DFT results

MnNiLiO<sub>4</sub> in Imma, orthorhombic by a search for hops corrected in HSE06 (with a learned potential, which alone relaxed some or all structures) -> HSE06 hybrid-functional diffusion barrier of oxygen vacancies along the easiest route 1.76 eV